Simulation summary

Pb₂W₆GeP₃ (Cmm2) was studied in PET-OMAD-S (machine-learned potential), where its transverse speed of sound in a polycrystal equals 2.490 km/s and its elastic Debye temperature equals 321.3 K.

InTl₂Sc₃Te₆ (C2/m) was studied in HSE06, where its transverse speed of sound in a polycrystal equals 1.869 km/s and its elastic Debye temperature equals 195.3 K.

Within PET-OMAD-S (machine-learned potential), CdMgCaSb₂ (Cm) is found to have a transverse speed of sound in a polycrystal of 2.175 km/s and an elastic Debye temperature of 238.0 K.

Within PET-OMAD-S (machine-learned potential), Sn₃Mg₈Ge (Pm-3m) is found to have a transverse speed of sound in a polycrystal of 2.670 km/s and an elastic Debye temperature of 303.4 K.

Within SevenNet-0 (machine-learned potential), CdZnBeTe₃ (Cc) is found to have a transverse speed of sound in a polycrystal of 1.564 km/s and an elastic Debye temperature of 170.7 K.

SnNi₁₀Si (C2/m) was studied in PET-OMat-S (machine-learned potential), where its transverse speed of sound in a polycrystal equals 2.744 km/s and its elastic Debye temperature equals 406.9 K.

ZnMgSi₂As₄ (Pc) was studied in PBEsol, where its transverse speed of sound in a polycrystal equals 2.832 km/s and its elastic Debye temperature equals 333.9 K.

Within SevenNet-0+D3(BJ) (machine-learned potential), In₄Ca₂SO₇ (R3m) is found to have a transverse speed of sound in a polycrystal of 2.030 km/s and an elastic Debye temperature of 275.8 K.

Within MACE-MPA-0 (machine-learned potential), Cd2HgZnSeS3 (Pmm2) is found to have a transverse speed of sound in a polycrystal of 1.770 km/s and an elastic Debye temperature of 200.6 K.

Mg2SnGeO6 (R3) was studied in PET-OMAD-S (machine-learned potential), where its transverse speed of sound in a polycrystal equals 4.073 km/s and its elastic Debye temperature equals 615.2 K.

InAl2NP2 (Imm2) was studied in PBEsol, where its transverse speed of sound in a polycrystal equals 3.629 km/s and its elastic Debye temperature equals 458.6 K.

Within PBEsol, Ga₄P₂AsSb (P-4m2) is found to have a transverse speed of sound in a polycrystal of 2.958 km/s and an elastic Debye temperature of 345.3 K.

Within SevenNet-0+D3(BJ) (machine-learned potential), AlInWO6 (P312) is found to have a transverse speed of sound in a polycrystal of 3.671 km/s and an elastic Debye temperature of 552.4 K.

Within PBEsol, Pd₂RbK₃O₄ (Cm) is found to have a transverse speed of sound in a polycrystal of 2.086 km/s and an elastic Debye temperature of 275.1 K.

Bi2TaNbO8 (P2) was studied in MACE-MPA-0 (machine-learned potential), where its transverse speed of sound in a polycrystal equals 2.333 km/s and its elastic Debye temperature equals 322.6 K.

Within PET-MAD-S 1.6 (machine-learned potential), AgZn2AlSeS3 (Cm) is found to have a transverse speed of sound in a polycrystal of 2.377 km/s and an elastic Debye temperature of 287.1 K.

Within HISS, In₂YCsBr₃Cl₃ (P1) is found to have a transverse speed of sound in a polycrystal of 0.802 km/s and an elastic Debye temperature of 79.04 K.

Within HSE06, Pb₃BeS₄ (C2/m) is found to have a transverse speed of sound in a polycrystal of 1.628 km/s and an elastic Debye temperature of 180.5 K.

Within optPBE-vdW, GaTlLa₄Mg₂N₂ (I4/mmm) is found to have a transverse speed of sound in a polycrystal of 2.568 km/s and an elastic Debye temperature of 295.6 K.

Within PET-OMAD-S (machine-learned potential), MgSr₄AsP₇ (Cm) is found to have a transverse speed of sound in a polycrystal of 3.037 km/s and an elastic Debye temperature of 345.9 K.

Within MACE-MPA-0+D3(BJ) (machine-learned potential), CaSrBaS₃ (C2/m) is found to have a transverse speed of sound in a polycrystal of 2.931 km/s and an elastic Debye temperature of 321.5 K.

Within r²SCAN, ZnHgSeTe (Cc) is found to have a transverse speed of sound in a polycrystal of 1.700 km/s and an elastic Debye temperature of 185.3 K.

Within PBEsol, ScSbSe₃ (P2₁/m) is found to have a transverse speed of sound in a polycrystal of 1.683 km/s and an elastic Debye temperature of 187.1 K.

Al₇As₆Sb (R3m) was studied in PBEsol, where its transverse speed of sound in a polycrystal equals 3.139 km/s and its elastic Debye temperature equals 362.1 K.

Hg₃CdSSeTe₂ (Cm) was studied in PBEsol, where its transverse speed of sound in a polycrystal equals 1.319 km/s and its elastic Debye temperature equals 141.8 K.

Within PBEsol, Ga₂CdZn₃P₂N₈ (P1) is found to have a transverse speed of sound in a polycrystal of 3.969 km/s and an elastic Debye temperature of 592.8 K.

Within SevenNet-0 (machine-learned potential), CaLa7Zn2 (Amm2) is found to have a transverse speed of sound in a polycrystal of 0.971 km/s and an elastic Debye temperature of 101.9 K.

MgZn3Se4 (Pm) was studied in PBEsol, where its transverse speed of sound in a polycrystal equals 2.196 km/s and its elastic Debye temperature equals 256.7 K.

HfZr2N (Immm) was studied in HSE06, where its transverse speed of sound in a polycrystal equals 2.733 km/s and its elastic Debye temperature equals 347.3 K.

In₄Te₃N (Pm-3m) was studied in PBEsol, where its transverse speed of sound in a polycrystal equals 1.786 km/s and its elastic Debye temperature equals 201.3 K.

Si2Ge3C (Imm2) was studied in PBEsol, where its transverse speed of sound in a polycrystal equals 3.942 km/s and its elastic Debye temperature equals 497.5 K.

Within PBEsol, Al₃As₂Sb (I-4m2) is found to have a transverse speed of sound in a polycrystal of 2.989 km/s and an elastic Debye temperature of 339.0 K.